Computed values

GeTeSe [#81] by r2SCAN+rVV10 -> E_f -0.15 eV per atom
Mo3ZnSi5 [#43] by r2SCAN meta-GGA -> E_f -0.33 eV per atom